MS0 gives calcium incorporated on the lanthanum sublattice in LaAlB2O6 [R-3] (1 out of 4) a calculated widest gap near the Fermi level of 5.316 eV and a calculated gap between filled and empty levels of 0.000 eV.
PET-OMAD-S (machine-learned potential) gives a neutral S-on-Te antisite (site 1 of 5) in Ge7S2Te5 [Cm] (56-atom cell, from the pure elements) a formation energy of -0.21 eV.
DFT (PBEsol) predicts that the (0 0 1) La2In surface [Pnma] (4.9 Å thin film) has a density of states within about 0.2 eV of the Fermi level of 1.577 states/eV per atom.
DFT (LDA) predicts that the (311) surface of L12 AuCu3 [Pm-3m] (4.5 Å film) has a surface energy of 2.23 J/m2.
SOGGA gives cadmium incorporated on the copper sublattice in SrAu4CuGa2 [R-3m] (1 out of 4) (remark: doubtful: it includes the strain energy of another functional's geometry) a substitution energy of 0.19 eV.
DFT (r2SCAN) predicts that Ti5Hf2C2N5 [C2/m] has a density of states within about 0.4 eV of the Fermi level of 0.324 states/eV per atom.
DFT (PBEsol) predicts that Cu4GaGe [Imma] has a formation energy of -0.05 eV/atom.
r2SCAN+D3(BJ)-ATM gives a 2D form of Sc2O2ClBr [Pmm2] (3-layer) (remark: doubtful) an electron affinity of 4.20 eV.
BEEF-vdW gives Mg5Y3 [Cmmm] a density of states within about 0.4 eV of the Fermi level of 0.847 states/eV per atom.
AM05 gives cobalt incorporated on the silicon sublattice in CaF2-type NiSi2 (1 out of 32) (remark: doubtful: it includes the strain energy of another functional's geometry) a substitution energy of -0.55 eV.
DFT (PBEsol) gives a sheet of WMoS3Se (remark: doubtful) an ionization potential of 5.47 eV.
DFT (LDA) gives a neutral missing rhodium atom in MnRh [Pm-3m] (supercell size: 32 atoms, chemical potential limit: Mn-rich) (remark: doubtful: it includes the strain energy of another functional's geometry) a formation energy of 2.53 eV.
r2SCAN0 gives In3GaTe2Se2 [P3m1] (remark: doubtful) a calculated widest gap near the Fermi level of 0.526 eV and a calculated gap between filled and empty levels of 0.526 eV.
PET-MAD-S 1.6 (machine-learned potential) gives Sc4Rh2AuCu [R-3m] a bulk modulus of 116 GPa.
DFT (r2SCAN) predicts that the (11-20) surface of TiPdGe [P63mc] (8.4 Å film) has a mean distance to the nearest neighbour of 2.506 Å, a distance between the film's outermost nuclei of 6.580 Å and a shortest distance between two atoms of 2.465 Å.
DFT (PBEsol) predicts that a neutral missing silicon atom in YAuSi [P-6m2] (supercell size: 36 atoms, reference: pure elements) (remark: doubtful: it relaxed to a cell whose proportions differ from the given one's by over 8%) has a formation energy of 2.00 eV.
hybrid DFT (HSE06) predicts that the (0 0 1) Sr3MgIn surface [Cmcm] (8.7 Å thin film) (remark: doubtful: it includes the strain energy of another functional's geometry) has a surface energy of 0.50 J/m2.
DFT (r2SCAN) gives InGa5AlAs7 [R3m] a calculated widest gap near the Fermi level of 0.642 eV and a calculated gap between filled and empty levels of 0.642 eV.
DFT (LDA) gives a neutral missing nitrogen atom (site 1 of 3) in ordered In0.6Al0.4N [R-3m] (supercell size: 70 atoms, reference: pure elements) (remark: doubtful: it includes the strain energy of another functional's geometry) a formation energy of 2.66 eV.
DFT (r2SCAN) gives a (001)-oriented film of ordered Ba0.5Sr0.5 (≈10 Å thick, Sr → Eu substitution at the outermost Sr sites) a magnetic moment of 1.81 μB/atom.
DFT (r2SCAN) gives Mg3In [P63/mmc] a calculated band gap of 0.00 eV. In experiments on Mg3In (AuCu3 type, Pm-3m), the band gap is 0 eV (a metal, no gap).
DFT (r2SCAN) gives the neutral hydrogen interstitial in Mo3VS6Se2 [P-6m2] (supercell size: 36 atoms, reference: pure elements) (remark: doubtful: it includes the strain energy of another functional's geometry) a formation energy of 0.02 eV.
DFT (PBEsol) gives CoPt5 [P-62m] (remark: without LO-TO splitting) a highest zone-center phonon of 192 cm-1.
DFT (r2SCAN) predicts that indium incorporated on the gold sublattice in Y2Rh3Au [R-3m] (1 out of 4) has a density of states within about 0.4 eV of the Fermi level of 0.723 states/eV per atom.
DFT (r2SCAN) gives the (101) surface of ScHf4Rh5 [P4/mmm] (6.3 Å film) a surface energy of 2.20 J/m2.
r2SCAN+D3(BJ)+SOC predicts that the (1 1 0) AgCu2Al surface [P4mm] (8.7 Å thin film) has a density of states within about 0.2 eV of the Fermi level of 0.351 states/eV per atom.
DFT (r2SCAN) predicts that the (1 0 0) Zr2Co2Al surface [P4/mbm] (13.7 Å thin film) has a surface energy of 2.14 J/m2.
DFT (r2SCAN) predicts that Ta2IrRu5Si4 [I4/mmm] has a density of 11.99 g/cm³, a mean distance to the nearest neighbour of 2.527 Å, a lattice constant a of 4.106 Å, a lattice constant c of 19.26 Å, a mean distance from Ru to its 13 nearest neighbours of 2.727 Å and a mean distance from Ir to its 13 nearest neighbours of 2.700 Å.
PET-OMat-S (machine-learned potential) predicts that SrVZnF6 [P312] (remark: without LO-TO splitting) has a highest zone-center phonon of 418 cm-1.
r2SCAN+D3(BJ) gives the (1 0 0) SrAg2GaS4 surface [I-42m] (16.8 Å thin film) (remark: doubtful: it includes the strain energy of another functional's geometry) a surface energy of 0.63 J/m2.
DFT (PBEsol) predicts that a (10-10)-oriented film of Co2Ni2Cu (≈8-Å-thick layer with the outermost Ni substituted by Pd, indices in the ordered crystal's lattice basis) has a work function of 4.60 eV.
DFT (PBEsol) gives a neutral O vacancy in ZnO [Pm-3n] (24-atom cell) an onset of strong absorption (10 per μm) of 1.929 eV, a reflectance at 589 nm of 24.15 %, a refractive index at 589 nm of 2.554, an extinction coefficient at 589 nm of 0.915, a refractive index at 193 nm of 1.741 and an extinction coefficient at 193 nm of 0.460.